{"compound": "CaB2GeO6", "space_group": "R-3, no. 148", "method": "HSE", "computed band gap [eV]": 6.72}
{"compound": "V2CdTe4", "space_group": "C2/m, no. 12", "method": "GGA-PBEsol", "volume [Å³/atom]": 25.1}